Crystal; Space group; System; Method; Result
Ir₃Si; I4/mcm; (001)-plane biaxial strain: +4.5%; r2SCAN+rVV10; D(E) averaged from about 0.2 eV below to about 0.2 eV above E_F 0.808 states/eV per atom
anti-CdI2-type OTi₂; -; +1% strain along [0001], no Poisson relaxation; r2SCAN; "D(E) averaged from about 0.2 eV below to about 0.2 eV above E_F 0.335 states/eV per atom; ⟨v_F⟩ 4.141 10⁵ m/s; strain energy per atom 1.305 meV per atom; applied uniaxial stress (σ > 0 for tension) 3.670 GPa"
Ca₄Mn₃Zn; Pmm2; -; PBEsol; "D(E) averaged from about 0.2 eV below to about 0.2 eV above E_F 0.977 states/eV per atom; spin polarisation near the Fermi level -49.88 %; maximum spin magnetic moment on a single atom 3.521 μ_B"
Ag₂CeN₂; P-3m1; (0001)-plane biaxial strain: -1.2%; r2SCAN-L; "D(E) averaged from about 0.2 eV below to about 0.2 eV above E_F 0.231 states/eV per atom; strain energy per atom 2.629 meV per atom; average in-plane stress (σ_xx + σ_yy)/2 (tensile > 0) -2.139 GPa"
AlNbW₆; P4/mmm; (001)-plane biaxial strain: +1.6%; PBEsol; "D(E) averaged from about 0.2 eV below to about 0.2 eV above E_F 0.776 states/eV per atom; strain energy per atom 8.591 meV per atom; average in-plane stress (σ_xx + σ_yy)/2 (tensile > 0) 5.581 GPa"
MgYAu2; P4/mmm; -; HSE06; "D(E) averaged from about 0.2 eV below to about 0.2 eV above E_F 0.436 states/eV per atom; ⟨v_F⟩ 7.135 10⁵ m/s; G_VRH 30.90 GPa; Young's modulus E in the Hill approximation 82.03 GPa; E − E(P63/mmc) 73.23 meV per atom; Voigt-Reuss-Hill Poisson ratio ν_VRH 0.328"
ScWNi; Imma; -; PBEsol; "D(E) averaged from about 0.2 eV below to about 0.2 eV above E_F 1.332 states/eV per atom; spin polarisation near the Fermi level 1.57 %; maximum spin magnetic moment on a single atom 0.057 μ_B"
Bi₂Cr₂Ra; I4/mmm; -; r2SCAN; "D(E) averaged from about 0.2 eV below to about 0.2 eV above E_F 0.488 states/eV per atom; maximum spin magnetic moment on a single atom 3.983 μ_B"
Ir3Al; I4/mcm; -; LDA; D(E) averaged from about 0.2 eV below to about 0.2 eV above E_F 0.812 states/eV per atom
Ga₂GeN; P6₃/mmc; at 12 gigapascals; BEEF-vdW; D(E) averaged from about 0.2 eV below to about 0.2 eV above E_F 0.326 states/eV per atom
IrLa₃Ni₂Pb₃; P-62m; -2.25% biaxial strain parallel to (0001), zero out-of-plane strain; LAK; D(E) averaged from about 0.2 eV below to about 0.2 eV above E_F 0.419 states/eV per atom
In₄PdPt₃; Im-3m; +1.5% strain along [110], no Poisson relaxation; r2SCAN; "D(E) averaged from about 0.2 eV below to about 0.2 eV above E_F 0.318 states/eV per atom; strain energy per atom 2.599 meV per atom; applied uniaxial stress (σ > 0 for tension) 2.995 GPa"
LiNi₈; I4/mmm; -; r2SCAN+rVV10; "D(E) averaged from about 0.2 eV below to about 0.2 eV above E_F 1.151 states/eV per atom; spin polarisation near the Fermi level -75.64 %; maximum spin magnetic moment on a single atom 0.738 μ_B"
LaCoAlGa; Cmc21; -; TM; D(E) averaged from about 0.2 eV below to about 0.2 eV above E_F 0.442 states/eV per atom
CoNiAl2; Pmma; +2% biaxial strain in the (010) plane; vdW-DF-cx; D(E) averaged from about 0.2 eV below to about 0.2 eV above E_F 0.509 states/eV per atom
NiOZr₃; Cmcm; uniaxial strain ∥ [100]: +0.5%; r2SCAN; "D(E) averaged from about 0.2 eV below to about 0.2 eV above E_F 0.667 states/eV per atom; strain energy per atom 0.263 meV per atom; applied uniaxial stress (σ > 0 for tension) 1.105 GPa"
MoW₂; Cmcm; (001)-plane biaxial strain: +1.6%; PBEsol; "D(E) averaged from about 0.2 eV below to about 0.2 eV above E_F 0.515 states/eV per atom; strain energy per atom 12.64 meV per atom; average in-plane stress (σ_xx + σ_yy)/2 (tensile > 0) 7.766 GPa"
Ga₃Nb₄; P6/mmm; uniaxial strain ∥ [1-100]: +1%; LDA; "D(E) averaged from about 0.2 eV below to about 0.2 eV above E_F 0.822 states/eV per atom; strain energy per atom 0.899 meV per atom; applied uniaxial stress (σ > 0 for tension) 1.780 GPa"
Al₅Cu₃IrNi; P4mm; -; r2SCAN+rVV10; D(E) averaged from about 0.2 eV below to about 0.2 eV above E_F 0.281 states/eV per atom
MoO₆V₂; P-31m; -; PBEsol; "D(E) averaged from about 0.2 eV below to about 0.2 eV above E_F 0.466 states/eV per atom; spin polarisation near the Fermi level 36.82 %; maximum spin magnetic moment on a single atom 1.287 μ_B"
Al₃Rh₂Ru; P-3m1; at the lattice parameters of RuNi₂Al₃; HSE06; D(E) averaged from about 0.2 eV below to about 0.2 eV above E_F 0.152 states/eV per atom
Hf5Mn4Co; P4/mmm; on the lattice of Hf5Ru4Co; HSE12s; "D(E) averaged from about 0.2 eV below to about 0.2 eV above E_F 0.483 states/eV per atom; spin polarisation near the Fermi level 2.71 %; maximum spin magnetic moment on a single atom 4.357 μ_B"
Al2Mo5; C2/m; -; PBEsol; D(E) averaged from about 0.2 eV below to about 0.2 eV above E_F 0.739 states/eV per atom
Ir5GaAl4; P4/mmm; -; r2SCAN; D(E) averaged from about 0.2 eV below to about 0.2 eV above E_F 0.272 states/eV per atom
SrPd5Ga2; Immm; +1.2% biaxial strain in the (100) plane; SOGGA11; D(E) averaged from about 0.2 eV below to about 0.2 eV above E_F 0.304 states/eV per atom
Cu₃Mo; Fm-3m; at the lattice parameters of TiCu₃; TM; "D(E) averaged from about 0.2 eV below to about 0.2 eV above E_F 0.737 states/eV per atom; ⟨v_F⟩ 2.680 10⁵ m/s"
HfSi₄Ti₂W; Pmm2; at 3 gigapascals; r2SCAN; D(E) averaged from about 0.2 eV below to about 0.2 eV above E_F 0.420 states/eV per atom
SrLaRu2Ge2; P4mm; +6.75% shear strain between [100] and [001]; HISS; "D(E) averaged from about 0.2 eV below to about 0.2 eV above E_F 0.533 states/eV per atom; strain energy per atom 9.112 meV per atom; shear stress 1.860 GPa"
LaNiO₃; Imma; -; LAK; D(E) averaged from about 0.2 eV below to about 0.2 eV above E_F 0.285 states/eV per atom
Al₂LaMgNi₂; P-3m1; -; PBEsol; D(E) averaged from about 0.2 eV below to about 0.2 eV above E_F 0.687 states/eV per atom
FeGeHf; P6₃/mmc; -; MGGAC; "D(E) averaged from about 0.2 eV below to about 0.2 eV above E_F 0.899 states/eV per atom; spin polarisation near the Fermi level -55.07 %; maximum spin magnetic moment on a single atom 2.604 μ_B"
AsCuSe₄; I-4; -; MS-B86bl; D(E) averaged from about 0.2 eV below to about 0.2 eV above E_F 0.710 states/eV per atom